DFT results

crystal & symmetry & theory & result & lab value \\
\hline
1T-LiTiSe2 & P-3m1, No. 164 & DFT-PBEsol & density 4.974 g/cm³; mean distance to the nearest neighbour 2.595 Å; lattice constant a 3.563 Å; lattice constant c 6.461 Å; mean distance from the Se site to its 6 nearest neighbours 2.616 Å & a = 3.64, c = 6.45 Å (1T, nominal Li content, powder X-ray diffraction) \\
Sc2ReO5 & P4/n, No. 85 & DFT-PBEsol & density 6.802 g/cm³; mean distance to the nearest neighbour 1.977 Å; lattice constant a 8.120 Å; lattice constant c 5.274 Å; mean distance from the Sc site to its 8 nearest neighbours 2.267 Å & - \\